Computed values

formula & space group & case & functional & remark & result \\
\hline
monoclinic ZrO2 & P2_1/c, No. 14 & point defect Pt(Zr), spin magnetic moments of 1 and 0 μB in charge states -1 and -2, respectively, metastable in charge state -1 & r²SCAN + one-dimensional multiphonon theory with HSE06 coupling & one charge is never the lowest (negative U); the carrier changes its orbital on the way; such values missed their lab check badly, and real capture can be far faster & direct NMP electron capture cross section, 300 K, charge state -1 6.3e-24 cm² \\
diamond cubic Si & - & (Si(i) + Bi(Si)) complex, total magnetization (μB): 1 for q = 0, 0 for q = -1 & DD-r²SCAN + one-dimensional multiphonon theory with HSE06 coupling & it has rearranged away from the named sites; other routes probably dominate; such values missed their lab check badly, and real capture can be far faster & direct NMP electron capture cross section, 300 K, charge state 0 2.1e-18 cm² \\
ferroelectric orthorhombic HfO2 & - & point defect In(Hf), total magnetization (μB): 2 for q = +1, 1 for q = 0 & HSE06 + one-dimensional multiphonon theory & the same atoms are lower as another defect; such values missed their lab check badly, and real capture can be far faster & σ_p (direct multiphonon, 300 K, q = 0) 1.6e-15 cm²; σ_p (direct multiphonon, 150 K, q = 0) 7.5e-16 cm²; σ_p (direct multiphonon, 450 K, q = 0) 2.3e-15 cm²; hole capture coefficient C_p at 300 K by direct multiphonon capture, initial charge state 0 9.8e-09 cm³/s; local Arrhenius activation energy of the cross-section for capturing a hole at charge 0, near 300 K 0.03 eV \\
β-Si3N4 & - & (Si(N) + Mg(Si)) complex, N site, CN = 3 (Si), d_avg = 1.73 Å, M = 1 μB (q = 0), 0 μB (q = -1), metastable at q = 0 & HSE06 + one-dimensional multiphonon theory & it has rearranged away from the named sites; such values missed their lab check badly, and real capture can be far faster & direct NMP electron capture cross section, 300 K, charge state 0 7.7e-21 cm²; direct NMP electron capture cross section, 150 K, charge state 0 3.9e-21 cm²; direct NMP electron capture cross section, 450 K, charge state 0 1.8e-20 cm²; direct multiphonon rate coefficient for electron capture at T = 300 K into the defect with initial charge q = 0 1.1e-13 cm³/s; E_a of the electron capture cross section around 300 K, defect initially in charge state 0 0.04 eV \\
wurtzite ZnO & - & (V(Zn) + Ag(Zn)) complex, total magnetization (μB): 1 for q = -2, 0 for q = -3 & HSE06 + one-dimensional multiphonon theory & the pair isn't bound at some charges; from an extrapolated curve; other routes probably dominate; depends on where the coupling is taken; such values missed their lab check badly, and real capture can be far faster & σ_p (direct multiphonon, 300 K, q = -3) 1.7e-20 cm²; σ_p (direct multiphonon, 150 K, q = -3) 3.8e-21 cm²; σ_p (direct multiphonon, 450 K, q = -3) 1.1e-19 cm²; hole capture coefficient C_p at 300 K by direct multiphonon capture, initial charge state -3 1.5e-13 cm³/s; local Arrhenius activation energy of the cross-section for capturing a hole at charge -3, near 300 K 0.10 eV \\
ZnTe & F-43m & Sc on Zn's site, net spin 0 μB at charge +1 and 1 μB at charge 0 & DD-r²SCAN + one-dimensional multiphonon theory with HSE06 coupling & other routes probably dominate; depends on where the coupling is taken; such values missed their lab check badly, and real capture can be far faster & direct NMP electron capture cross section, 300 K, charge state +1 4.4e-22 cm² \\
α-Al2O3 & - & (V(O) + C(Al)) complex, total magnetization (μB): 1 for q = +2, 0 for q = +1 & HSE06 + one-dimensional multiphonon theory & one charge is never the lowest (negative U); a lower electronic state was found; one vibration describes it poorly; other routes probably dominate; depends on where the coupling is taken; such values missed their lab check badly, and real capture can be far faster & direct NMP electron capture cross section, 300 K, charge state +2 2e-20 cm²; direct NMP electron capture cross section, 150 K, charge state +2 3e-20 cm²; direct NMP electron capture cross section, 450 K, charge state +2 2.9e-20 cm²; direct multiphonon rate coefficient for electron capture at T = 300 K into the defect with initial charge q = +2 3.8e-13 cm³/s; E_a of the electron capture cross section around 300 K, defect initially in charge state +2 0.00 eV \\
bixbyite In2O3 & Ia-3, No. 206 & (V(In) + Ga(In)) complex, 6-fold O-coordinated In site (mean distance 2.19 Å) and 6-fold O-coordinated In site (mean distance 2.19 Å), total magnetic moment 3 μB for q = +2 and 2 μB for q = +1 & HISS + one-dimensional multiphonon theory with HSE06 coupling & the same atoms are lower as another defect; from an extrapolated curve; other routes probably dominate; such values missed their lab check badly, and real capture can be far faster & direct NMP electron capture cross section, 300 K, charge state +2 7.4e-18 cm² \\
CaF2 & Fm-3m & vacancy of F, net spin 0 μB at charge +1 and 1 μB at charge 0 & DD-r²SCAN + one-dimensional multiphonon theory with HSE06 coupling & from an extrapolated curve; near or past the s-wave limit, so it only shows fast capture; such values missed their lab check badly, and real capture can be far faster & direct NMP electron capture cross section, 300 K, charge state +1 3.7e-13 cm² \\
rutile TiO2 & P4_2/mnm, No. 136 & point defect F(O), total magnetization (μB): 0 for q = +1, 1 for q = 0 & DD-r²SCAN + one-dimensional multiphonon theory with HSE06 coupling & depends on the cell's size; from an extrapolated curve; other routes probably dominate; such values missed their lab check badly, and real capture can be far faster & direct NMP electron capture cross section, 300 K, charge state +1 9.5e-17 cm² \\
3C-SiC & - & vanadium-for-Si substitution, total magnetization (μB): 0 for q = +1, 1 for q = 0 & HSE06 + one-dimensional multiphonon theory & other routes probably dominate; such values missed their lab check badly, and real capture can be far faster & direct NMP electron capture cross section, 300 K, charge state +1 4.6e-23 cm²; direct NMP electron capture cross section, 150 K, charge state +1 7.9e-23 cm²; direct NMP electron capture cross section, 450 K, charge state +1 4.3e-23 cm²; direct multiphonon rate coefficient for electron capture at T = 300 K into the defect with initial charge q = +1 9.6e-16 cm³/s; E_a of the electron capture cross section around 300 K, defect initially in charge state +1 -0.01 eV; σ_p (direct multiphonon, 300 K, q = 0) 2.1e-23 cm² \\
C-type Sc2O3 & - & point defect Mg(Sc), Sc site, CN = 6 (O), d_avg = 2.12 Å, M = 1 μB (q = 0), 0 μB (q = -1), metastable at q = 0 & HISS + one-dimensional multiphonon theory with HSE06 coupling & the same atoms are lower as another defect; from an extrapolated curve; near or past the s-wave limit, so it only shows fast capture; such values missed their lab check badly, and real capture can be far faster & σ_p (direct multiphonon, 300 K, q = -1) 2.2e-13 cm² \\
monoclinic InGaZnO4 & P2/m, No. 10 & (Sn(Ga) + N(O)) complex, ordered cations, at the O site with nearest neighbours 2 Ga + 2 Zn (d_avg = 2.03 Å), spin moment 1 μB in the +3 charge state and 0 μB in the +2 charge state & HSE06 + one-dimensional multiphonon theory & one charge is never the lowest (negative U); the pair isn't bound at some charges; other routes probably dominate; such values missed their lab check badly, and real capture can be far faster & direct NMP electron capture cross section, 300 K, charge state +3 3e-16 cm²; direct NMP electron capture cross section, 150 K, charge state +3 1e-16 cm²; direct NMP electron capture cross section, 450 K, charge state +3 6.8e-16 cm²; direct multiphonon rate coefficient for electron capture at T = 300 K into the defect with initial charge q = +3 7e-09 cm³/s; E_a of the electron capture cross section around 300 K, defect initially in charge state +3 0.05 eV \\
cubic MgO & Fm-3m, No. 225 & point defect Au(Mg), total magnetization (μB): 1 for q = 0, 0 for q = -1 & r²SCAN + one-dimensional multiphonon theory with HSE06 coupling & depends on where the coupling is taken; such values missed their lab check badly, and real capture can be far faster & direct NMP electron capture cross section, 300 K, charge state 0 5.7e-20 cm² \\
HfZrO4 & Pc, No. 7 & (H(i) + W(Hf)) complex, spin magnetic moments of 1 and 0 μB in charge states -2 and -3, respectively, metastable in charge state -2 & DD-r²SCAN + one-dimensional multiphonon theory with HSE06 coupling & such values missed their lab check badly, and real capture can be far faster & direct NMP electron capture cross section, 300 K, charge state -2 6.6e-18 cm² \\
wurtzite GaN & - & (V(Ga) + Be(Ga)) complex, spin magnetic moments of 3 and 2 μB in charge states -1 and -2, respectively, metastable in charge state -2 & r²SCAN + one-dimensional multiphonon theory with HSE06 coupling & the spin is unsure; from an extrapolated curve; other routes probably dominate; such values missed their lab check badly, and real capture can be far faster & σ_p (direct multiphonon, 300 K, q = -2) 4.7e-18 cm² \\
zinc blende InP & F-43m, No. 216 & point defect P(In), total magnetization (μB): 0 for q = +2, 1 for q = +1 & HSE06 + one-dimensional multiphonon theory & such values missed their lab check badly, and real capture can be far faster & σ_p (direct multiphonon, 300 K, q = +1) 1.9e-17 cm²; σ_p (direct multiphonon, 150 K, q = +1) 9.7e-19 cm²; σ_p (direct multiphonon, 450 K, q = +1) 6.3e-17 cm²; hole capture coefficient C_p at 300 K by direct multiphonon capture, initial charge state +1 2.7e-10 cm³/s; local Arrhenius activation energy of the cross-section for capturing a hole at charge +1, near 300 K 0.09 eV \\
2H-AlN & - & (V(N) + Si(Al)) complex, total magnetization (μB): 0 for q = +2, 1 for q = +1 & HISS + one-dimensional multiphonon theory with HSE06 coupling & the pair isn't bound at some charges; from an extrapolated curve; other routes probably dominate; such values missed their lab check badly, and real capture can be far faster & direct NMP electron capture cross section, 300 K, charge state +2 2.6e-21 cm² \\
h-BN & P63/mmc & N on B's site, net spin 0 μB at charge 0 and 1 μB at charge -1 & HISS + one-dimensional multiphonon theory with HSE06 coupling & a lower electronic state was found; the same atoms are lower as another defect; one vibration describes it poorly; such values missed their lab check badly, and real capture can be far faster & direct NMP electron capture cross section, 300 K, charge state 0 1.6e-24 cm² \\
beta-Ga2O3 & - & (V(Ga) + N(O)) complex, with the Ga site 4-coordinated by O (⟨d⟩ = 1.84 Å) and the O site 3-coordinated by Ga (⟨d⟩ = 1.87 Å), net spin moment 1 μ_B at q = -1, 0 μ_B at q = -2, q = -2 metastable & r²SCAN + one-dimensional multiphonon theory with HSE06 coupling & one charge is never the lowest (negative U); a lower electronic state was found; the host also self-traps holes; from an extrapolated curve; other routes probably dominate; such values missed their lab check badly, and real capture can be far faster & σ_p (direct multiphonon, 300 K, q = -2) 8e-18 cm² \\
hexagonal La2O3 & P-3m1, No. 164 & point defect Sc(La), total magnetization (μB): 1 for q = +1, 0 for q = 0 & HISS + one-dimensional multiphonon theory with HSE06 coupling & the host also self-traps holes; such values missed their lab check badly, and real capture can be far faster & σ_p (direct multiphonon, 300 K, q = 0) 7.3e-15 cm² \\
diamond-cubic Ge & Fd-3m & P on Ge's site next to a vacancy of Ge, net spin 1 μB at charge -2 and 0 μB at charge -3 & DD-r²SCAN + one-dimensional multiphonon theory with HSE06 coupling & less sure for a partly filled level; other routes probably dominate; such values missed their lab check badly, and real capture can be far faster & direct NMP electron capture cross section, 300 K, charge state -2 6.2e-17 cm² \\
zinc blende ZnS & - & point defect V(S), total magnetization (μB): 0 for q = +2, 1 for q = +1 & r²SCAN + one-dimensional multiphonon theory with HSE06 coupling & one charge is never the lowest (negative U); from an extrapolated curve; near or past the s-wave limit, so it only shows fast capture; such values missed their lab check badly, and real capture can be far faster & direct NMP electron capture cross section, 300 K, charge state +2 1.8e-12 cm² \\
zinc blende GaAs & - & (V(As) + Si(As)) complex, total magnetization (μB): 1 for q = +1, 0 for q = 0 & HISS + one-dimensional multiphonon theory with HSE06 coupling & one charge is never the lowest (negative U); one vibration describes it poorly; such values missed their lab check badly, and real capture can be far faster & σ_p (direct multiphonon, 300 K, q = 0) 4.3e-16 cm² \\
2H-WSe2 & - & point defect Re(W), total magnetization (μB): 1 for q = 0, 0 for q = -1 & HISS + one-dimensional multiphonon theory with HSE06 coupling & a lower electronic state was found; such values missed their lab check badly, and real capture can be far faster & direct NMP electron capture cross section, 300 K, charge state 0 8.2e-15 cm² \\
cubic Y2O3 & Ia-3, No. 206 & point defect H(i), total magnetization (μB): 0 for q = +1, 1 for q = 0 & r²SCAN + one-dimensional multiphonon theory with HSE06 coupling & one charge is never the lowest (negative U); from an extrapolated curve; such values missed their lab check badly, and real capture can be far faster & direct NMP electron capture cross section, 300 K, charge state +1 6.9e-15 cm² \\